Q: What does r²SCAN give for Mg4Zr (P-6m2)?
A: The formation energy per atom is 0.02 eV per atom.

Task: estimate the PBE0 result for tetragonal H4Na2Pt (I4/mmm).
Answer: formation energy per atom -0.46 eV per atom

Q: What does r2SCAN+rVV10 give for tetragonal BiLi3Te (P4/nmm)?
A: The formation energy per atom is -0.83 eV per atom.

Task: estimate the r²SCAN result for hexagonal Co3Re4Ru (P-6m2).
Answer: formation energy per atom 0.11 eV per atom

Q: What does r²SCAN give for monoclinic Al2F7Li (C2/c)?
A: The formation energy per atom is -3.72 eV per atom.

Q: What does HSE06+D3 give for triclinic C7H12 (P-1)?
A: The formation energy per atom is -0.14 eV per atom.

Q: What does r²SCAN give for hexagonal Be2Mn (P6_3/mmc)?
A: The formation energy per atom is -0.24 eV per atom.

Task: estimate the PBEsol result for trigonal C6Cu3Ge2Li2Na2 (P-3m1).
Answer: formation energy per atom -0.08 eV per atom

Task: estimate the r2SCAN+U result for monoclinic CrMg2O8Ti2 (P2_1/c).
Answer: formation energy per atom -2.89 eV per atom

Task: estimate the r2SCAN+rVV10 result for CdP2 (I4122).
Answer: formation energy per atom -0.17 eV per atom

Q: What does r²SCAN give for ZrSn2O6 (P42/mnm)?
A: The formation energy per atom is -2.45 eV per atom.

Q: What does r²SCAN give for hexagonal CuLuO2 (P6_3/mmc)?
A: The formation energy per atom is -2.58 eV per atom.

As measured, S3Sn2 (Pnma) has a formation enthalpy of -263.6 kJ/mol, or -0.5464 eV/atom (orthorhombic, 298 K).
Q: What does r2SCAN+rVV10 give for ottemannite S3Sn2 (Pnma)?
A: The formation energy per atom is -0.52 eV per atom.

Q: What does HSEsol give for orthorhombic GeMnO4 (Pmn2_1)?
A: The formation energy per atom is -1.79 eV per atom.

Task: estimate the HSE06+D3 result for tetragonal Sb2SnZn (I-42d).
Answer: formation energy per atom -0.05 eV per atom

Task: estimate the r²SCAN result for orthorhombic P3Rb5Sn (Pnma).
Answer: formation energy per atom -0.45 eV per atom

Task: estimate the r²SCAN result for monoclinic Al5O15P3 (C2).
Answer: formation energy per atom -2.91 eV per atom

Task: estimate the PBEsol result for Lu3HfN4 (Pm-3m).
Answer: formation energy per atom -1.95 eV per atom

Task: estimate the r²SCAN result for tetragonal Br2InO4Y3 (P4/mmm).
Answer: formation energy per atom -2.94 eV per atom

Task: estimate the r2SCAN+rVV10 result for KSn3RuF3 (Pm-3m).
Answer: formation energy per atom -1.67 eV per atom

Task: estimate the r²SCAN result for orthorhombic Cd3GaSSbSe2 (Pmm2).
Answer: formation energy per atom -0.60 eV per atom

Q: What does HSE06 give for trigonal Al2Ga3KP6Sn (P3m1)?
A: The formation energy per atom is -0.54 eV per atom.

Q: What does HSE06 give for HgCd3Sb3As2P3 (P21)?
A: The formation energy per atom is -0.05 eV per atom.

Q: What does r²SCAN give for triclinic As2Cs2Ga2O9 (P-1)?
A: The formation energy per atom is -1.83 eV per atom.

Q: What does PBE0 give for ScHf2TaO8 (Immm)?
A: The formation energy per atom is -3.47 eV per atom.

Q: What does r2SCAN+rVV10 give for Ca2In13Sb (P4/mmm)?
A: The formation energy per atom is -0.21 eV per atom.

Q: What does r²SCAN give for trigonal Be4HgSe2Te2 (P3m1)?
A: The formation energy per atom is -0.54 eV per atom.

Q: What does r²SCAN give for tetragonal B15H2Nd2Sr (I4/mmm)?
A: The formation energy per atom is -0.51 eV per atom.

Task: estimate the r²SCAN result for hexagonal Ca3InO2 (P6_3/mmc).
Answer: formation energy per atom -2.21 eV per atom

Q: What does HSE06 give for orthorhombic B4TmW (Pbam)?
A: The formation energy per atom is -0.66 eV per atom.

Task: estimate the r²SCAN result for Be5SeS4 (I-4m2).
Answer: formation energy per atom -1.16 eV per atom

Q: What does r²SCAN give for Sc4Hf2Tc3Al3 (P-3m1)?
A: The formation energy per atom is -0.48 eV per atom.